First-principles data

- V3Pd [Cmmm]: PBEsol Poisson's ratio (Hill average) 0.387, longitudinal speed of sound in a polycrystal 5.850 km/s, transverse speed of sound in a polycrystal 2.508 km/s, elastic Debye temperature 355.8 K
- Pd$_{3}$NiPt$_{4}$Si$_{4}$ [I$\bar{4}$2m]: r²SCAN density of states within about 0.4 eV of the Fermi level 0.164 states/eV per atom